DFT results

Formula	Symmetry	System	Theory	Remark	γ_surf [J m-2]	measured
LiCaBi	Pnma	(010) surface, 11.7 Å film	HSE06	doubtful: it includes the strain energy of another functional's geometry	0.68	-
(101) Ti6CBi2 surface	#139	film 4.8 angstroms in thickness	WC	doubtful: it includes the strain energy of another functional's geometry	1.35	-
(100) InRh3 surface	#59	film 9.0 angstroms in thickness	r2SCAN+SOC	doubtful: it includes the strain energy of another functional's geometry	1.57	-
(110) NbTi2CN2 surface	#107	film 6.4 angstroms in thickness	r²SCAN	-	1.56	-
(11-20) InTi4SiC2 surface	#187	film 7.7 angstroms in thickness	SevenNet-0 (machine-learned potential)	-	1.92	-
(100) ordered CdSe0.6Te0.4 surface	#119	film 6.6 angstroms in thickness	LDA	doubtful: it includes the strain energy of another functional's geometry	0.40	-
RbLi2F3	I4/mmm	(100) surface, 5.8 Å film	PBEsol	-	0.42	-
(100) GaCo3 surface	#139	film 5.4 angstroms in thickness	PET-OMat-S (machine-learned potential)	-	2.03	-
(11-20) AlFe4VSi2 surface	#166	film 7.8 angstroms in thickness	r²SCAN	doubtful	2.88	-
(100) Pd2TbGe2 surface	#139	film 4.2 angstroms in thickness	PET-OMat-S (machine-learned potential)	-	1.07	-
(101) Sn3Nb4 surface	#139	film 10.6 angstroms in thickness	PET-OMat-S (machine-learned potential)	-	1.56	-
(010) ordered In0.2Al0.8As0.4Sb0.6 surface	#8	film 8.5 angstroms in thickness	LDA	doubtful: it includes the strain energy of another functional's geometry	0.68	-
(10-10) Sn2In3PtY3 surface	#189	film 13.0 angstroms in thickness	MACE-MPA-0 (machine-learned potential)	-	0.76	-
Sc2NiAl4Si2	I4/mmm	(101) surface, 7.8 Å film	HSE06	doubtful: it includes the strain energy of another functional's geometry	1.45	-
(0001) Cu3Au2 surface	#166	film 3.6 angstroms in thickness	PET-MAD-S 1.6 (machine-learned potential)	-	1.35	Cu0.6Au0.4 (alloy): mean surface energy = 0.93 J/m² (1123 K)
(100) SnSrS2 surface	#11	film 8.4 angstroms in thickness	r²SCAN	-	0.42	-
(110) SnAgMg surface	#139	film 9.0 angstroms in thickness	N12	doubtful: it includes the strain energy of another functional's geometry	0.67	-
(101) Pd5Sc4Y surface	#123	film 9.8 angstroms in thickness	HSE06	doubtful: it includes the strain energy of another functional's geometry	1.53	-
YSc4	I4/mmm	(110) surface, 9.3 Å film	LDA	doubtful: it includes the strain energy of another functional's geometry	1.15	-
(001) HgCs2Br surface	#63	film 7.7 angstroms in thickness	HSE06	doubtful: it includes the strain energy of another functional's geometry	0.14	-
(110) SnAu2Mg surface	#225	film 7.1 angstroms in thickness	PBEsol	-	0.63	-
(10-11) Cu2YMg4 surface	#166	film 12.2 angstroms in thickness	r2SCAN+SOC	doubtful: it includes the strain energy of another functional's geometry	1.03	-
Sr5Ga2	C2/c	(001) surface, 4.0 Å film	LDA	doubtful: it includes the strain energy of another functional's geometry	0.69	-
FeSeS	P213	(001) surface, 13.8 Å film	r²SCAN	-	1.03	-
Sr2Ag2Ga	C2/c	(010) surface, 12.1 Å film	PBEsol	-	0.72	-
(110) Rb3As2 surface	#15	film 18.9 angstroms in thickness	HSE06	doubtful: it includes the strain energy of another functional's geometry	0.16	-
(11-20) AgRbF2 surface	#166	film 12.3 angstroms in thickness	HSEsol+SOC	doubtful: it includes the strain energy of another functional's geometry	0.15	-
(001) Cu13Pt2 surface	#2	film 10.9 angstroms in thickness	SG4	doubtful: it includes the strain energy of another functional's geometry	1.92	-
(100) Hf2B3 surface	#63	film 3.4 angstroms in thickness	HSE06	doubtful: it includes the strain energy of another functional's geometry	3.39	-
(11-20) PtTlAsO6 surface	#149	film 10.2 angstroms in thickness	r2SCAN-L	doubtful: it includes the strain energy of another functional's geometry	1.34	-
CaZn2Sb2	P-3m1	(10-11) surface, 13.6 Å film	PBEsol	-	0.37	-
(110) Al2GaP3 surface	#36	film 7.6 angstroms in thickness	HISS+SOC	doubtful: it includes the strain energy of another functional's geometry	0.94	-